Simulation summary

crystal  symmetry  functional  remark  formation energy referenced to the P1 phases of BiSb3Se2Te4 and BiSc3Se2Te4 [meV per atom]
monoclinic BiSc2SbSe2Te4  Pm  DFT (PBEsol)  doubtful: it includes the strain energy of another functional's geometry  19.06